DFT results

At the r2SCAN meta-GGA level, a neutral C vacancy (next to 3 Nb and 1 Si) in NbTi2Si2C5 (P3m1) (30-atom cell, from the pure elements) shows a formation energy of 0.93 eV.
At the HSE12s level, the (100) facet of ZnSb2 (P4_32_12, No. 96) (film thickness 8.9 Å) shows a calculated band gap of 1.35 eV.